First-principles data

Q: What does r2SCAN on HSE06 geometries give for an antimony-for-aluminum substitution (SbAl) in sapphire (Al₂O₃) (charge +1, spin 1/2, about C3 symmetry, nucleus: Al with 6 O at 1.83 to 2.03 Å, 2.86 Å from the atom with the most spin) (remark: this charge is never the stable one; the isotropic part lacks core polarization)?
A: The isotropic ²⁷Al hyperfine coupling a is -2.48 MHz and the axial ²⁷Al hyperfine coupling b (A∥ = a + 2b) is 0.33 MHz.